1. tetragonal TaNi₂Al₃ (#123), neutral aluminum interstitial (Alᵢ), 24-atom cell, μi = μi(pure element): GGA-PBEsol (remark: doubtful: a label or description may not fit the structure that was computed) formation energy E_f 5.41 eV
2. InGeTe3 (P-31m), sheet, 2 layers: LDA (remark: doubtful) reciprocal of the direction-averaged inverse hole effective mass 0.324 mₑ
3. orthorhombic Ba₂HgS₃ (#62), neutral sulfur vacancy defect (VS) (site 3 of 3), 48-atom cell, μi = μi(pure element): r2SCAN+SOC (remark: doubtful: it includes the strain energy of another functional's geometry) formation energy E_f 1.88 eV
4. cubic ScMnNi₄ (#216), copper incorporated on the nickel sublattice (CuNi), substituted fraction x = 1/16: HSE DOS within ~0.4 eV of EF 0.462 states/eV per atom, spin polarisation near the Fermi level -38.14 %, net spin magnetisation per cell 22.5 Bohr magnetons, maximum spin magnetic moment on a single atom 4.342 Bohr magnetons
5. La2Ir4CuGa3 (P-4m2), neutral Ga-on-Ir antisite (site 1 of 3), 30-atom cell, from the pure elements: r²SCAN formation energy E_f 0.82 eV
6. monoclinic Sn₃Ge₄S₃Te₄ (#8), neutral sulfur-on-tellurium antisite defect (STe) (site 3 of 4), 42-atom cell, μi = μi(pure element): HSE (remark: doubtful: it includes the strain energy of another functional's geometry) formation energy E_f -0.16 eV
7. tetragonal YTiIr₂Al (#119): GGA-PBEsol K0 155 GPa
8. tetragonal Pb₃Sn₂SSe₄ (#139): MACE-MPA-0 (machine-learned potential) atomic volume 28.7 A^3/atom
9. rhombohedral ordered Cs₀.₈K₀.₂H (#166), (11-20) surface, 6.5 Å thick film: r²SCAN surface energy 0.24 J m-2
10. Pb6CdTe7 (I4/mmm), neutral Pb vacancy (site 3 of 3), 28-atom cell: AM05 (remark: doubtful: the moment doesn't fit the electron count, so bands are partly filled on this k-mesh) net spin magnetisation per cell 0.862 Bohr magnetons, maximum spin magnetic moment on a single atom 0.166 Bohr magnetons
11. trigonal BaLa₂Se₃ (#164), (10-10) surface, 7.5 Å thick film: r²SCAN surface energy 1.13 J m-2
12. orthorhombic ordered Be₂Hf₀.₇₅Zr₀.₂₅ (#69): GGA-PBEsol DOS within ~0.4 eV of EF 0.608 states/eV per atom, G_VRH 103.9 GPa, Hill-averaged Young's modulus 245.9 GPa, maximum zone-centre phonon frequency ω_max of the modelled cell 619.5 cm⁻¹, mixing enthalpy with respect to P6/mmm Be₂Hf and P6/mmm Be₂Zr 0.391 meV per atom, Poisson's ratio νH in the Hill approximation 0.183